{"compound": "MnRb₂Br₄", "space_group": "I4/mmm, tetragonal", "method": "r2SCAN+U+rVV10", "ab-plane effective electron mass [m₀]": 0.39, "me* along c [m₀]": 1.1}
{"compound": "CeRbF₄", "space_group": "Pnma, orthorhombic", "method": "r2SCAN+U", "conduction-band effective mass along b [m₀]": 29}
{"compound": "TlCsI₂", "space_group": "P4/mmm, tetragonal", "method": "r2SCAN+rVV10", "ab-plane effective electron mass [m₀]": 0.42, "me* along c [m₀]": 0.49}
{"compound": "Rh₂Na₂GeS₆", "space_group": "C2/m, monoclinic", "method": "r²SCAN", "conduction-band effective mass along b [m₀]": 0.69, "electron effective mass along a direction 14° from [10−1] [m₀]": 0.83, "electron effective mass along a direction 7° from [101] [m₀]": 2.3}
{"compound": "TaNa₂RbSe₄", "space_group": "I-42m, tetragonal", "method": "r2SCAN+rVV10", "ab-plane effective electron mass [m₀]": 1.4, "me* along c [m₀]": 0.91}
{"compound": "C₃₃H₃₄BLiN₂O₆", "space_group": "P1, triclinic", "method": "r2SCAN+rVV10", "effective mass of electrons at an angle of 13° to the crystallographic b axis [m₀]": 20, "electron effective mass in a direction tilted 9 degrees from the a axis [m₀]": 20}
{"compound": "C₈H₄N₂", "space_group": "Pmn2₁, orthorhombic", "method": "r2SCAN+rVV10", "me* along c [m₀]": 0.96, "conduction-band effective mass along b [m₀]": 4.2}
{"compound": "In₃Sc₂TmSe₆", "space_group": "C2/m, monoclinic", "method": "r2SCAN+rVV10", "conduction-band effective mass along b [m₀]": 0.72, "electron effective mass in a direction tilted 2 degrees from the a axis [m₀]": 0.73, "me* (2° from c*) [m₀]": 5.6}